Calculated properties

Calculations on La dissolved in TaN in P-6m2 (chemical potentials bounded by the elemental phases or spontaneous vacancy formation, competing compounds not considered) with PBEsol on r2SCAN geometries (remark: the same calculation in r2SCAN missed its lab check; a structure wasn't relaxed in its final electronic state; may not be converged with the cell's size; this route is in doubt) yield a Q (V_Ta mechanism, equilibrium, Ta-rich, from the most stable site) of 6.12 eV and a Q (V_Ta mechanism, equilibrium, N-rich, from the most stable site) of 3.45 eV.